bond-breaking step HCOOH* → HCO* + OH* on Mo(321) with a pre-adsorbed (Cp) layer of 2.4 nm⁻², in-plane cell area 1.67 nm² by harmonic transition-state theory on RPBE//rev-vdW-DF2 (remark: the layer has a lower arrangement that the search missed; any barrier to entering the layer is left out) -> decadic logarithm of the reactive sticking coefficient at 300 °C in the absence of blocking by the layer -1.1